According to r2SCANh, In3PAsSb (Cm, No. 8) has a cell volume per atom of 29.4 Å³/atom.
At the GGA-PBEsol level, PdNiGe (P4/nmm) (-0.75% biaxial strain in the (110) plane) shows a cell volume per atom of 13.2 Å³/atom.
At the r²SCAN level, SrZnGeS4 (I-4) shows a cell volume per atom of 23.9 Å³/atom.
According to PET-OMat-S (machine-learned potential), HfNi2As2 (P-3m1, No. 164) has a cell volume per atom of 16.1 Å³/atom.
At the AM05 level, Zn2Sc2Zr (I4/mmm, No. 139) shows a cell volume per atom of 19.2 Å³/atom.
At the r²SCAN level, MgCdTe2 (R3m) (-2% uniaxial strain along [0001]) shows a cell volume per atom of 34.2 Å³/atom.
According to GGA-PBEsol, V5Fe2Ru (Cmmm) has a cell volume per atom of 12.1 Å³/atom.
At the revTPSS level, SnGe3 (R3m, No. 160) shows a cell volume per atom of 24.5 Å³/atom.